1. monoclinic As2H2KO8Sc (C2/c, #15): r2SCAN+rVV10 formation energy per atom -1.94 eV atom⁻¹